First-principles data

AgCuHgSiSe₄ in I4̄, Bi atom occupying a Hg lattice site, sublattice concentration 1/4 by BEEF-vdW (remark: doubtful) → net magnetic moment of the simulation cell (spin only) 0.398 Bohr magnetons, maximum spin magnetic moment on a single atom 0.114 Bohr magnetons
Y₆ZnGeN₈ in P4̄2m, neutral Zn-on-Y antisite (site 3 of 3), 32 atoms per supercell by HSE12s → calculated largest eigenvalue gap in the neighborhood of the Fermi level 0.713 eV, calculated gap between the highest occupied and lowest unoccupied levels 0.000 eV, net magnetic moment of the simulation cell (spin only) 1 Bohr magnetons, maximum spin magnetic moment on a single atom 0.254 Bohr magnetons
Sc₃IrO₇ in C222₁, neutral Sc-on-Ir antisite, 44 atoms per supercell by DFT (r2SCAN) (remark: not the ground state; doubtful: the average over energy may be far from the value at the Fermi level itself, and can even change the other way) → density of electronic states g(E) within roughly 0.4 eV on either side of the Fermi level 0.144 states/eV per atom, spin polarization near E_F -47.11 %
La₂Pt₃AgSn₄ in P4̄m2, neutral vacancy on the Sn sublattice (site 1 of 3), 30-atom supercell, elemental reference states by r2SCAN+SOC (remark: doubtful: it includes the strain energy of another functional's geometry) → E_f 2.13 eV
Ca₄OCl₆ in P6₃mc, N atom occupying an O lattice site, sublattice concentration 1/4 by DFT (PBEsol) → ΔE_sub 6.03 eV
PbSn₃S₄ in Pm by hybrid DFT (HSE06) → calculated largest eigenvalue gap in the neighborhood of the Fermi level 0.946 eV, calculated gap between the highest occupied and lowest unoccupied levels 0.946 eV
RhPtPdSn in Pmmm by hybrid DFT (HSE06) → density of electronic states g(E) within roughly 0.4 eV on either side of the Fermi level 0.610 states/eV per atom
Nb2V2C3 in C2/m, (001) surface, 14.9 Å film by r2SCAN+SOC → WF 3.77 eV
(110) AuCu₄ surface in I4/m, 8.3 Å thick by r2SCAN+SOC → WF 4.36 eV
(110) ZrRhAu surface in I4mm, 12.1 Å thick by WC → WF 4.18 eV
ZnSnPSb in Cc, (010) surface, 4.2 Å film by DFT (PBEsol) → calculated bandgap 0.62 eV
HfWTi₂O₈, (100)-cut slab, t_film ≈ 10 Å, surface ∥ parent {100}_tet by hybrid DFT (HSE06) → magnetic moment 0.17 Bohr magnetons per atom